Relaxed structures from a DFT study of interstitial Ag at the Zn core of the 30° Shockley partial in ZnS (F-43m)

They can include metastable forms and reference structures, such as a clean host or a free molecule. Learned potentials proposed many of the starting structures, and made any amorphous part.

The defect in the dipole's cell (AgS288Zn288, charge +1), relaxed in r2SCAN:
577
Lattice="20.4859 -18.6917 0.9476 19.2474 18.6917 -1.1336 0 0 15.2456" pbc="T T T"
Zn 12.673 9.655 -0.458
Zn 25.901 9.778 -0.527
S 12.696 12.025 -0.458
S 25.896 12.081 -0.488
S 21.557 5.835 -0.363
Zn 17.109 6.575 -0.362
Zn 23.731 6.647 -0.423
S 17.103 8.919 -0.396
S 23.715 8.961 -0.442
Zn 19.303 9.707 -0.393
S 19.316 12.042 -0.374
Zn 14.92 12.786 -0.386
Zn 21.522 12.846 -0.403
Zn 21.608 3.512 -0.276
S 21.552 15.175 -0.338
Zn 17.19 15.933 -0.301
S 24.027 -0.405 -0.069
Zn 19.605 0.388 -0.088
Zn 26.136 0.458 -0.095
Zn 12.992 0.327 -0.021
S 21.997 -3.506 0.096
Zn 17.555 -2.725 0.093
Zn 24.174 -2.74 0.142
S 15.39 -3.514 0.167
S 28.741 -3.514 0.247
Zn 28.741 -5.971 0.31
S 13.264 -6.646 0.355
Zn 11.034 -2.726 0.388
Zn 8.855 -5.828 0.554
S 35.443 -3.552 0.63
S 8.839 -3.536 0.639
Zn 31.083 -2.94 0.598
Zn 4.518 -2.704 0.742
S 4.581 -0.373 0.849
S 31.227 -0.419 0.846
S 37.767 -0.416 0.759
Zn 35.611 0.39 0.798
Zn 2.423 0.41 0.914
Zn 9.137 0.307 0.962
S 35.74 2.713 0.982
Zn 4.835 3.511 1.095
Zn 31.48 3.63 1.115
S 9.326 2.674 1.222
S 31.451 5.913 1.184
Zn 7.121 6.576 1.256
Zn 29.3 0.682 1.411
S 29.264 2.905 1.357
S 11.563 5.755 1.418
Zn 27.018 6.707 1.357
S 27.012 9.002 1.368
Zn 24.812 12.876 1.428
Zn 11.574 3.363 1.466
S 24.856 5.862 1.478
Zn 13.768 6.533 1.496
Zn 20.43 6.61 1.54
S 13.779 8.897 1.456
S 20.415 8.939 1.511
Zn 15.988 9.672 1.506
Zn 22.607 9.743 1.469
S 16.01 12.023 1.52
S 22.611 12.065 1.495
Zn 18.224 12.812 1.535
S 16.121 2.706 1.608
S 22.739 2.719 1.636
Zn 18.3 3.486 1.635
Zn 24.88 3.554 1.559
S 18.244 5.821 1.55
S 18.263 15.152 1.599
Zn 20.481 15.96 1.576
S 20.734 -0.4 1.832
S 27.355 -0.38 1.831
Zn 16.312 0.373 1.82
Zn 22.886 0.4 1.82
S 14.169 -0.411 1.887
S 23.081 -15.945 2.026
S 18.685 -3.506 2.006
S 25.357 -3.493 2.046
Zn 20.859 -2.73 1.991
Zn 18.712 -15.171 2.058
S 18.761 -12.842 2.128
S 25.372 -12.832 2.119
Zn 20.972 -12.055 2.102
S 20.984 -9.718 2.121
Zn 23.189 -8.951 2.13
S 16.555 -6.614 2.147
S 23.184 -6.603 2.093
Zn 25.384 -5.857 2.14
Zn 18.739 -5.833 2.091
Zn 27.553 -2.763 2.125
Zn 14.258 -2.727 2.069
Zn 14.418 -12.025 2.211
S 14.392 -9.724 2.249
S 27.621 -9.746 2.197
Zn 16.586 -8.93 2.166
S 29.857 -6.636 2.247
Zn 29.84 -9.022 2.293
Zn 12.158 -5.86 2.268
S 12.124 -3.577 2.257
Zn 9.97 -8.92 2.392
S 9.954 -6.624 2.442
Zn 32.092 -5.942 2.407
S 32.143 -3.565 2.509
Zn 34.386 -2.783 2.548
S 5.579 -3.502 2.635
Zn 7.794 -2.69 2.565
S 7.834 -0.385 2.749
S 34.49 -0.43 2.699
Zn 38.883 0.393 2.672
S 1.315 -0.393 2.812
Zn 5.705 0.407 2.76
Zn 32.411 0.477 2.863
Zn 34.716 3.541 2.903
S 5.929 2.747 3.002
S 32.485 2.767 3.014
Zn 8.202 3.428 3.113
Zn 30.35 6.697 3.106
S 8.22 5.803 3.17
Zn 28.11 3.665 3.279
S 28.142 5.941 3.251
Zn 10.448 6.525 3.308
S 10.459 8.904 3.262
Zn 25.901 9.777 3.283
S 25.896 12.081 3.323
S 12.766 2.666 3.413
S 14.912 5.799 3.413
S 21.556 5.835 3.447
Zn 17.109 6.575 3.449
Zn 23.73 6.646 3.386
S 17.103 8.918 3.415
S 23.715 8.961 3.368
Zn 12.675 9.65 3.36
Zn 19.303 9.707 3.418
S 12.702 12.014 3.368
S 19.317 12.043 3.437
Zn 14.922 12.784 3.429
Zn 21.521 12.846 3.407
S 26.012 2.745 3.464
Zn 14.953 3.448 3.493
Zn 21.608 3.511 3.533
S 21.552 15.175 3.473
Zn 17.195 15.93 3.515
S 19.443 2.715 3.553
S 10.931 -0.537 3.693
S 17.447 -0.4 3.741
S 24.027 -0.405 3.736
Zn 19.604 0.388 3.723
Zn 26.145 0.445 3.711
Zn 12.992 0.326 3.79
Zn 21.999 -15.169 3.935
S 22.006 -3.503 3.905
Zn 17.554 -2.725 3.905
Zn 24.19 -2.743 3.935
S 19.777 -15.964 3.958
S 22.06 -12.83 4.004
Zn 24.279 -12.063 4.024
Zn 17.689 -12.045 4.041
S 24.301 -9.712 4.038
Zn 19.882 -8.941 4.028
S 19.862 -6.609 3.998
S 26.524 -6.601 4.05
Zn 22.054 -5.843 3.993
S 15.389 -3.514 3.979
S 28.754 -3.456 4.041
S 15.481 -12.84 4.108
S 17.683 -9.723 4.067
Zn 26.517 -8.97 4.094
Zn 28.733 -5.854 4.131
Zn 15.438 -5.828 4.056
Zn 13.289 -8.944 4.165
S 13.264 -6.646 4.167
Zn 11.034 -2.726 4.199
S 11.08 -9.701 4.284
Zn 8.855 -5.829 4.365
S 8.838 -3.536 4.45
Zn 30.985 -2.79 4.382
S 35.452 -3.555 4.451
Zn 4.518 -2.704 4.553
S 31.168 -0.406 4.639
S 37.776 -0.418 4.571
Zn 35.622 0.384 4.623
S 4.581 -0.372 4.66
Zn 2.423 0.411 4.726
Zn 9.137 0.307 4.774
S 35.747 2.71 4.797
Zn 4.835 3.513 4.906
Zn 31.468 3.627 4.943
S 9.326 2.674 5.034
S 31.446 5.911 4.998
Zn 29.248 0.644 5.141
Zn 7.122 6.581 5.067
S 29.256 2.883 5.161
S 11.564 5.754 5.229
Zn 27.016 6.708 5.167
S 27.011 9.003 5.179
Zn 24.812 12.878 5.238
Zn 11.575 3.363 5.277
S 24.854 5.862 5.288
Zn 13.769 6.531 5.31
S 13.783 8.893 5.271
S 20.415 8.939 5.322
Zn 15.99 9.671 5.319
Zn 22.606 9.744 5.278
S 16.014 12.021 5.334
S 22.611 12.066 5.305
Zn 18.226 12.811 5.348
S 16.121 2.706 5.419
S 22.738 2.719 5.446
Zn 18.299 3.486 5.445
Zn 24.88 3.553 5.361
S 18.244 5.821 5.361
Zn 20.43 6.61 5.35
S 18.266 15.15 5.413
Zn 20.483 15.96 5.389
S 20.734 -0.4 5.642
S 27.328 -0.39 5.634
Zn 16.311 0.373 5.631
Zn 22.888 0.398 5.624
S 14.168 -0.411 5.699
S 23.081 -15.944 5.837
S 18.687 -3.506 5.816
Zn 20.863 -2.731 5.797
Zn 18.715 -15.171 5.872
S 18.763 -12.842 5.94
S 25.373 -12.83 5.93
Zn 20.973 -12.054 5.913
S 20.986 -9.717 5.932
Zn 23.191 -8.95 5.94
S 23.185 -6.603 5.904
Zn 25.385 -5.854 5.944
Zn 18.741 -5.832 5.901
S 25.358 -3.494 5.853
Zn 27.559 -2.762 5.905
Zn 14.257 -2.727 5.88
Zn 14.415 -12.028 6.025
S 27.622 -9.741 6.007
Zn 16.586 -8.931 5.978
S 16.555 -6.615 5.959
S 29.853 -6.621 6.046
S 14.392 -9.726 6.061
Zn 29.838 -9.003 6.098
Zn 12.157 -5.86 6.08
S 12.123 -3.577 6.069
Zn 9.969 -8.92 6.204
Zn 32.078 -5.903 6.207
S 9.953 -6.624 6.253
S 32.117 -3.531 6.272
S 5.579 -3.501 6.445
Zn 34.362 -2.778 6.353
Zn 7.795 -2.69 6.376
S 34.482 -0.428 6.509
Zn 38.885 0.392 6.487
S 1.317 -0.393 6.624
S 7.834 -0.385 6.56
Zn 5.705 0.407 6.571
Zn 32.361 0.432 6.568
Zn 34.703 3.529 6.712
S 5.929 2.747 6.812
S 32.483 2.737 6.818
Zn 8.202 3.43 6.924
Zn 30.348 6.697 6.918
S 8.221 5.805 6.98
Zn 28.11 3.659 7.074
S 28.141 5.938 7.059
Zn 10.448 6.53 7.117
S 10.459 8.908 7.066
Zn 25.899 9.781 7.092
S 25.895 12.084 7.133
S 12.767 2.666 7.224
S 14.914 5.798 7.226
Zn 23.727 6.65 7.193
S 17.105 8.917 7.227
S 23.714 8.964 7.179
Zn 12.672 9.661 7.166
Zn 19.305 9.707 7.23
S 12.696 12.027 7.166
S 19.319 12.042 7.249
Zn 14.918 12.787 7.237
Zn 21.523 12.846 7.22
S 26.007 2.751 7.272
Zn 14.954 3.447 7.305
Zn 21.607 3.512 7.341
S 21.555 5.835 7.258
Zn 17.11 6.574 7.261
S 21.554 15.175 7.285
Zn 17.188 15.931 7.323
S 19.442 2.715 7.364
S 10.931 -0.536 7.505
S 24.024 -0.403 7.548
Zn 19.603 0.388 7.531
Zn 26.142 0.45 7.491
S 17.446 -0.4 7.551
Zn 12.992 0.326 7.602
Zn 22 -15.169 7.747
S 22.005 -3.503 7.715
Zn 17.554 -2.726 7.713
Zn 24.189 -2.743 7.733
S 19.779 -15.965 7.771
S 22.061 -12.83 7.816
Zn 24.28 -12.062 7.835
S 24.301 -9.712 7.849
Zn 19.88 -8.942 7.838
S 19.861 -6.61 7.809
Zn 22.053 -5.843 7.801
S 15.389 -3.515 7.789
S 28.753 -3.454 7.842
S 15.479 -12.848 7.918
Zn 17.685 -12.049 7.852
S 17.682 -9.726 7.878
Zn 26.517 -8.968 7.903
S 26.525 -6.6 7.859
Zn 15.438 -5.828 7.866
Zn 28.735 -5.85 7.93
Zn 13.288 -8.944 7.975
S 13.264 -6.646 7.978
Zn 11.034 -2.725 8.011
S 11.079 -9.701 8.096
Zn 8.855 -5.827 8.176
Zn 30.99 -2.789 8.167
S 35.445 -3.553 8.253
S 8.838 -3.535 8.261
Zn 4.519 -2.704 8.365
S 31.174 -0.406 8.436
S 37.771 -0.417 8.382
Zn 35.612 0.382 8.426
S 4.582 -0.372 8.472
Zn 2.424 0.41 8.538
Zn 9.137 0.307 8.585
S 35.744 2.708 8.607
Zn 4.835 3.512 8.717
Zn 31.472 3.616 8.737
S 9.326 2.675 8.845
S 31.447 5.903 8.806
Zn 29.256 0.645 8.921
Zn 7.122 6.58 8.877
S 29.253 2.884 8.964
S 11.564 5.755 9.038
Zn 27.014 6.717 8.968
S 27.01 9.01 8.987
Zn 11.575 3.364 9.088
S 24.851 5.873 9.096
Zn 13.769 6.533 9.119
S 13.782 8.896 9.077
S 20.416 8.938 9.135
Zn 15.989 9.672 9.129
Zn 22.608 9.743 9.092
S 16.013 12.022 9.142
S 22.612 12.065 9.118
Zn 24.812 12.877 9.052
S 16.122 2.705 9.232
Zn 24.87 3.568 9.158
S 18.245 5.82 9.174
Zn 20.431 6.609 9.163
Zn 18.225 12.811 9.158
S 18.264 15.151 9.222
Zn 20.481 15.96 9.2
S 22.735 2.721 9.257
Zn 18.301 3.485 9.257
S 27.334 -0.391 9.427
Zn 16.312 0.373 9.443
Zn 22.878 0.4 9.427
S 14.169 -0.411 9.511
S 20.729 -0.401 9.453
S 23.082 -15.945 9.649
S 18.683 -3.507 9.627
Zn 20.857 -2.732 9.603
Zn 18.711 -15.173 9.682
S 25.373 -12.831 9.741
Zn 20.971 -12.055 9.724
S 20.984 -9.718 9.744
Zn 23.189 -8.952 9.75
S 23.182 -6.604 9.715
Zn 25.383 -5.858 9.749
Zn 18.738 -5.834 9.711
S 25.353 -3.495 9.661
Zn 27.551 -2.767 9.692
Zn 14.259 -2.727 9.691
S 18.761 -12.844 9.751
Zn 14.414 -12.032 9.833
S 27.622 -9.743 9.817
Zn 16.584 -8.933 9.788
S 16.554 -6.616 9.769
S 29.854 -6.626 9.849
S 14.391 -9.729 9.871
Zn 29.839 -9.008 9.904
Zn 12.158 -5.859 9.891
S 12.124 -3.576 9.88
Zn 9.97 -8.916 10.014
Zn 32.08 -5.905 10.011
S 9.954 -6.621 10.065
S 32.115 -3.53 10.073
Zn 34.365 -2.781 10.159
Zn 7.795 -2.689 10.188
S 5.579 -3.501 10.258
S 34.483 -0.432 10.322
Zn 32.368 0.431 10.337
Zn 38.884 0.392 10.295
S 1.316 -0.393 10.435
S 7.835 -0.385 10.372
Zn 5.706 0.407 10.383
Zn 34.702 3.528 10.52
S 5.929 2.747 10.624
S 32.479 2.732 10.625
Zn 8.202 3.428 10.735
Zn 30.352 6.701 10.723
S 8.22 5.804 10.791
Zn 28.106 3.691 10.857
S 28.139 5.961 10.864
Zn 10.449 6.525 10.927
S 10.46 8.905 10.874
Zn 25.901 9.778 10.907
S 25.896 12.082 10.946
S 12.767 2.667 11.036
S 14.913 5.8 11.036
Zn 23.73 6.648 11.01
S 17.104 8.918 11.038
S 23.715 8.962 10.993
Zn 12.674 9.656 10.974
Zn 19.304 9.707 11.041
S 12.699 12.023 10.97
Zn 14.921 12.785 11.046
Zn 21.522 12.846 11.031
S 26.004 2.781 11.076
Zn 14.953 3.449 11.116
S 21.557 5.835 11.072
Zn 17.11 6.575 11.073
S 19.317 12.042 11.06
S 21.552 15.175 11.096
Zn 17.19 15.932 11.132
Zn 26.098 0.494 11.197
S 19.444 2.715 11.177
Zn 21.608 3.512 11.155
S 10.932 -0.536 11.316
Zn 19.604 0.388 11.346
S 17.448 -0.4 11.364
S 24.019 -0.403 11.359
Zn 12.992 0.327 11.413
S 21.993 -3.506 11.524
Zn 17.555 -2.726 11.526
Zn 24.171 -2.746 11.526
S 19.777 -15.966 11.581
Zn 21.999 -15.17 11.558
S 22.059 -12.832 11.627
Zn 24.278 -12.066 11.646
Zn 19.878 -8.945 11.649
S 19.857 -6.612 11.62
Zn 22.048 -5.847 11.61
S 15.39 -3.514 11.601
S 28.751 -3.472 11.639
S 15.476 -12.849 11.729
Zn 17.683 -12.05 11.662
S 17.679 -9.727 11.689
S 24.299 -9.715 11.66
Zn 26.515 -8.978 11.713
S 26.52 -6.606 11.67
Zn 28.735 -5.881 11.732
Zn 15.439 -5.828 11.678
Zn 13.29 -8.943 11.785
S 13.265 -6.645 11.789
Zn 11.034 -2.725 11.823
S 11.081 -9.697 11.906
Zn 8.856 -5.827 11.988
Zn 30.995 -2.793 11.958
S 35.445 -3.554 12.062
S 8.839 -3.535 12.073
Zn 4.518 -2.704 12.176
S 31.139 -0.386 12.24
S 37.772 -0.417 12.192
Zn 35.615 0.386 12.232
S 4.581 -0.373 12.284
Zn 2.423 0.409 12.349
Zn 9.137 0.307 12.397
S 35.742 2.71 12.417
Zn 4.834 3.51 12.529
Zn 31.477 3.626 12.538
Zn 29.194 0.733 12.607
S 31.448 5.91 12.615
S 9.326 2.675 12.656
Zn 7.121 6.576 12.689
S 29.24 2.938 12.761
Zn 27.019 6.709 12.791
S 27.012 9.004 12.803
Zn 11.575 3.364 12.9
S 11.563 5.756 12.851
S 24.856 5.865 12.913
Zn 13.768 6.533 12.93
S 13.78 8.897 12.889
S 20.415 8.939 12.946
Zn 15.988 9.672 12.94
Zn 22.607 9.743 12.904
S 22.611 12.065 12.93
Zn 24.812 12.876 12.863
S 16.122 2.706 13.043
Zn 24.876 3.559 12.993
S 18.245 5.821 12.985
Zn 20.431 6.61 12.975
S 16.011 12.023 12.954
Zn 18.224 12.812 12.969
S 18.262 15.152 13.033
Zn 20.48 15.96 13.011
S 22.739 2.72 13.071
Zn 18.3 3.486 13.069
S 27.285 -0.39 13.222
S 14.169 -0.411 13.322
S 20.736 -0.4 13.266
Zn 16.312 0.373 13.255
Zn 22.888 0.403 13.254
S 18.686 -3.506 13.44
Zn 27.464 -2.897 13.444
Zn 20.86 -2.73 13.422
S 23.081 -15.946 13.461
Zn 18.711 -15.173 13.493
Zn 20.969 -12.059 13.535
S 23.168 -6.616 13.527
Zn 18.739 -5.833 13.524
S 25.291 -3.525 13.477
Zn 14.258 -2.727 13.503
S 18.759 -12.845 13.562
S 25.372 -12.832 13.553
Zn 14.416 -12.027 13.643
S 20.979 -9.723 13.555
S 27.621 -9.746 13.629
Zn 23.183 -8.963 13.561
Zn 16.585 -8.932 13.599
S 16.555 -6.615 13.581
Zn 25.368 -5.893 13.562
S 14.392 -9.726 13.682
Zn 29.842 -9.025 13.715
S 29.86 -6.637 13.654
Zn 12.158 -5.86 13.702
S 12.124 -3.576 13.692
Zn 9.97 -8.918 13.826
Zn 32.089 -5.925 13.817
S 9.954 -6.623 13.876
S 32.121 -3.541 13.872
Zn 34.377 -2.778 13.969
Zn 7.795 -2.69 13.999
S 5.579 -3.502 14.069
S 34.482 -0.428 14.126
Zn 38.882 0.392 14.107
S 1.314 -0.393 14.247
S 7.834 -0.385 14.183
Zn 5.705 0.406 14.194
Zn 32.381 0.459 14.169
Zn 34.704 3.535 14.33
S 5.929 2.746 14.436
S 32.474 2.75 14.434
Ag 29.349 -1.166 14.52
Zn 8.202 3.428 14.547
Zn 30.352 6.697 14.538
S 8.22 5.803 14.603
Zn 28.108 3.662 14.708
S 28.144 5.939 14.686
Zn 10.448 6.526 14.741
S 10.458 8.906 14.692
S 12.766 2.667 14.847
S 14.912 5.8 14.847
S 26.011 2.75 14.9
Zn 14.953 3.449 14.927
S 19.444 2.714 14.988
S 10.931 -0.537 15.127
S 17.448 -0.4 15.175
S 19.776 -15.966 15.392
Zn 21.998 -15.171 15.37
S 22.058 -12.832 15.438
S 19.858 -6.612 15.433
Zn 22.049 -5.846 15.429
S 15.478 -12.844 15.54
Zn 24.277 -12.069 15.458
Zn 17.685 -12.048 15.474
S 17.68 -9.725 15.501
S 24.295 -9.718 15.472
Zn 26.511 -8.988 15.528
Zn 19.879 -8.943 15.462
S 26.514 -6.612 15.484
Zn 15.438 -5.828 15.49
Zn 13.289 -8.944 15.598
S 11.08 -9.701 15.718
